Simulation summary

wurtzite GaN (P63mc), Li on Ga's site next to interstitial F, charge -2, spin 1/2, about Cs symmetry, nucleus: N with 3 Ga at 1.88 to 1.93 Å, with the most spin by DD-PBE0 on HSE06 geometries => isotropic ¹⁴N hfcc 32.1 MHz, ¹⁴N anisotropic hyperfine constant b (A∥ = a + 2b) 38.4 MHz, ¹⁴N nuclear quadrupole coupling constant 3.72 MHz, integrated spin magnetization in the atom's Voronoi volume 0.785 electrons
aluminum nitride, antimony-for-nitrogen substitution, charge +2, spin 1, about Cs symmetry, nucleus: N with 4 Al at 1.87 to 1.91 Å, 2.99 Å from the atom with the most spin, mean of 2 alike by PBEsol on HSE06 geometries => isotropic ¹⁴N hfcc 7.64 MHz, ¹⁴N anisotropic hyperfine constant b (A∥ = a + 2b) 2.98 MHz, ¹⁴N nuclear quadrupole coupling constant -0.39 MHz, integrated spin magnetization in the atom's Voronoi volume 0.121 electrons